{"formula": "tetragonal tristrontium aluminate (Sr3Al2O6)", "sg": "I4/mmm", "xc": "the study of doping limits (r2SCAN, against HSE06's band edges)", "n-type doping limit below the conduction-band bottom [eV]": 0.62, "p-type doping limit above the valence-band top [eV]": 0.41}
{"formula": "monoclinic Hg2ZnTe3", "sg": "Cc", "xc": "the study of doping limits (r2SCAN+rVV10, against HSE06's band edges)", "n-type doping limit below the conduction-band bottom [eV]": -0.21, "p-type doping limit above the valence-band top [eV]": -0.49}
{"formula": "tetragonal RhTaO4", "sg": "I41md", "xc": "the study of doping limits (r2SCAN, against HSE06's band edges)", "n-type doping limit below the conduction-band bottom [eV]": 1.09, "p-type doping limit above the valence-band top [eV]": 0.70, "lower doping limit [eV]": 0.70}
{"formula": "6H-SiC", "sg": "P63mc", "xc": "the study of doping limits (r2SCAN, against HSE06's band edges)", "n-type doping limit below the conduction-band bottom [eV]": -1.55, "p-type doping limit above the valence-band top [eV]": -0.66}
{"formula": "monoclinic Li3BiBr6", "sg": "C2", "xc": "the study of doping limits (r2SCAN+rVV10, against HSE06's band edges)", "n-type doping limit below the conduction-band bottom [eV]": 1.99}
{"formula": "HgCd2Te3", "sg": "Cc", "xc": "the study of doping limits (r2SCAN+rVV10, against HSE06's band edges)", "n-type doping limit below the conduction-band bottom [eV]": -0.16, "p-type doping limit above the valence-band top [eV]": -0.24}
{"formula": "trigonal Sn2Sb2Te4Se", "sg": "P-3m1", "xc": "the study of doping limits (r2SCAN+rVV10, against HSE06's band edges)", "n-type doping limit below the conduction-band bottom [eV]": 0.389, "p-type doping limit above the valence-band top [eV]": -0.36}
{"formula": "monoclinic Pb3TiO5", "sg": "P21", "xc": "the study of doping limits (r2SCAN, against HSE06's band edges)", "n-type doping limit below the conduction-band bottom [eV]": 0.91}
{"formula": "rock-salt PbSe", "sg": "Fm-3m", "xc": "the study of doping limits (r2SCAN, against HSE06's band edges)", "n-type doping limit below the conduction-band bottom [eV]": -0.25, "p-type doping limit above the valence-band top [eV]": -0.57}
{"formula": "monoclinic Zr2ON2", "sg": "C2/m", "xc": "the study of doping limits (r2SCAN, against HSE06's band edges)", "n-type doping limit below the conduction-band bottom [eV]": 0.87, "p-type doping limit above the valence-band top [eV]": 2.14}
{"formula": "Pb2TeO5", "sg": "C2/c", "xc": "the study of doping limits (r2SCAN, against HSE06's band edges)", "n-type doping limit below the conduction-band bottom [eV]": 0.89, "p-type doping limit above the valence-band top [eV]": 0.86}
{"formula": "monoclinic Ag2Al2Se3S", "sg": "C2", "xc": "the study of doping limits (r2SCAN, against HSE06's band edges)", "n-type doping limit below the conduction-band bottom [eV]": 0.88, "p-type doping limit above the valence-band top [eV]": -0.04}